Calculated properties

MnNbO3 (R-3c) was studied in DFT (LDA) (remark: doubtful: it includes the strain energy of another functional's geometry), where its formation enthalpy equals -2.2 eV per atom.
Within rev-vdW-DF2, B2PN (P-6m2) (Pmm2 order with 0% unlike pairs) is found to have a cell volume per atom of 12 Å³/atom.
Within PET-OMat-S (machine-learned potential), PdFeSe4 (P-1) is found to have a K0 of 96 GPa.
Within DFT (r2SCAN), Ni2Ru2CoRh (Cm) (at 8 GPa) is found to have a magnetic moment per atom of 0.7 Bohr magnetons per atom.
C20H14N2S6 (P2_1/c) was studied in rVV10 (remark: without LO-TO splitting), where its maximum zone-center phonon frequency (no LO-TO splitting) equals 3108 cm⁻¹.
Within DFT (PBEsol), IrCsF6 (R-3m) is found to have a calculated energy gap of 0.0 eV.
FeCo3 (P-6m2) was studied in PET-OMat-S (machine-learned potential), where its formation enthalpy equals 0.0 eV per atom.
Measurements on AlMn (τ, P4/mmm) find an ordered moment of 1.94 μB (for Mn). Within WC, L10 AlMn is found to have a near-Fermi-level density of states (DOS, window half-width ≈ 0.2 eV) of 0.573 states/eV per atom, an average Fermi velocity of 4.640 10⁵ m/s, a near-EF spin polarization of -36.96 % and a maximum site-projected spin moment of 2.415 μ_B.